DFT results

Calculations on B substituting for Si at the metastable form of the coincidence interface of C54 TiSi2(001) with N-terminated wurtzite AlN(000-1) (one solute atom per 0.79 nm², matched at 4:9 surface cells, rotated by 0.1°, AlN strained by 2.5% and 1.9%, with a the shortest axis and c the longest) with DFT-r2SCAN (remark: not checked against measurements; an idealized interface, with no sites tried inside the AlN; the clean interface may be only metastable; the conductor would break within itself first) yield an energy to move a solute from a substitutional site in bulk TiSi2 to the TiSi2 fracture surface (negative if bound) of -1.50 eV.
With DFT-r2SCAN, we obtain for Al substituting for Ti at the coincidence interface of C54 TiSi2(001) with Ta-terminated WC-type TaN(0001) (one solute atom per 1.38 nm², matched at 7:19 surface cells, rotated by 4.2°, TaN strained by -1.2% and -1.8%, with a the shortest axis and c the longest) (remark: not checked against measurements; an idealized interface, with no sites tried inside the TaN; the host has moments that may be an artifact; the conductor would break within itself first) a surface segregation energy from a substitutional site in bulk TiSi2 to the TaN fracture surface (negative if favorable) of -2.22 eV.
Calculations on Cl substituting for Ti at the coincidence interface of C54 TiSi2(001) with Si-terminated 3C-SiC(111) (one solute atom per 0.59 nm², matched at 3:7 surface cells, rotated by 10.7°, SiC strained by 1.6% and 1%, with a the shortest axis and c the longest) with DFT-r2SCAN (remark: not checked against measurements; an idealized interface, with no sites tried inside the SiC; the two sides sheared, so it depends on the coverage; includes a transfer of charge that parted faces wouldn't have) yield a surface segregation energy from a substitutional site in bulk TiSi2 to the SiC fracture surface (negative if favorable) of -7.25 eV.
With DFT-r2SCAN, we obtain for Cl substituting for Ti at the coherent interface of C54 TiSi2(001) with O-terminated α-quartz SiO2(0001) (one solute atom per 0.59 nm², matched at 1:1 surface cells, rotated by 0.1°, SiO2 strained by -2.9% and -3.4%, with a the shortest axis and c the longest) (remark: not checked against measurements; an idealized interface, with no sites tried inside the SiO2; may not be fully relaxed; the fracture surfaces are metastable; the host has moments that may be an artifact; the conductor would break within itself first; the bare oxygen-rich face may have a lower form) an energy to move a solute from a substitutional site in bulk TiSi2 to the TiSi2 fracture surface (negative if bound) of -7.05 eV.